Calculated properties

Compound & Symmetry & System & Theory & Result & experiment \\
\hline
CaAuGa & C2/m, #12 & - & r²SCAN & unit-cell parameter a 10.43 Å; b 4.571 Å; unit-cell edge length c 7.321 Å; ρ$_{calc}$ 7.912 g/cm3; mean distance to the closest neighbouring atom 2.752 Å; conventional unit cell angle β 132.4 ° & - \\
alpha-cristobalite AlPO$_{4}$ & - & - & DFT-LDA & computed energy gap 5.48 eV & AlPO4 (phase not stated): optical gap = 8.1 eV \\
Mg$_{2}$TiIn$_{3}$S$_{8}$ & R$\bar{3}$m, #166 & neutral Va$_\text{Mg}$ defect, 28-site supercell & r²SCAN & average outward relaxation of the first-neighbor shell around the defect -0.027 Å; largest atomic shift in the host crystal 0.307 Å & - \\
SrCu$_{2}$O$_{3}$ & Cmmm, #65 & F$_\text{O}$ defect (3-fold site), with 5.56% fluorine & HISS & density of states N(E) averaged over approximately E$_{F}$ ± 0.4 eV 0.212 states/eV per atom & - \\